Crystal & Space group & Case & Theory & Result \\
\hline
YAl3N4 & Cm & Cu on Y's site, an ordered alloy & hybrid DFT (HSE06) & distance from the Cu atom to its nearest neighbour, N (charge -1) 1.93 Å; displacement of the Cu atom from the lattice site (charge -1) 0.09 Å; distance from the Cu atom to its nearest neighbour, N (charge -2) 2.07 Å; displacement of the Cu atom from the lattice site (charge -2) 0.12 Å \\
Ta3N5 & Cmcm & interstitial Cu & DD-RSH-CAM & distance from the Cu atom to its nearest neighbour, N (charge +2) 1.93 Å; distance from the Cu atom to its nearest neighbour, N (charge +1) 1.98 Å \\